formula  system  method  remark  result
Cl-covered Si(001)-2×1  reaction SiH4(g) + Cl* → H* + SiH3Cl(g) (exchange with a surface group; the two bonds swap partners) at a surface Si atom, 2.36 nm² cell  ωB97M-V//r²SCAN+rVV10  not checked against measurements  adsorption energy before reaction (negative if bound) -0.16 eV; reaction energy (from the separated reactants to the separated products) -0.02 eV; reaction energy (from the separated reactants to the adsorbed products, before desorption) -0.09 eV
F-covered SiO₂(0001) (α-quartz, 9.7 F/nm²)  etch step (*O)SiF3 + FNO(g) → *ONO + SiF4(g) (FNO breaking the last Si-O back bond; once the site has reacted with 1 HF), lateral cell size: 1.44 nm²  rev-vdW-DF2//r²SCAN+rVV10  not checked against measurements  adsorption energy before reaction (negative if bound) -0.19 eV; reaction energy (from the separated reactants to the separated products) -0.21 eV; reaction energy (from the separated reactants to the adsorbed products, before desorption) -0.35 eV; desorption energy of the gaseous product 0.14 eV